Simulation summary

crystal, space group, method, remark, highest zone-center phonon [cm-1]
Hg2Pt2Ga, P4/mbm, PET-OMat-S (machine-learned potential), without LO-TO splitting, 211
Pt7Ti, P-6m2, GGA-PBEsol, without LO-TO splitting, 190
Nb6V, R-3, PET-OMAD-S (machine-learned potential), without LO-TO splitting, 195
ZnPt2, Fd-3m, HSE, without LO-TO splitting, 277